r²SCAN gives CaScMg6 (space group P-6m2) a Sc NQCC (absolute value) of 7.88 MHz and a highest nuclear quadrupole resonance frequency of scandium of 1.69 MHz.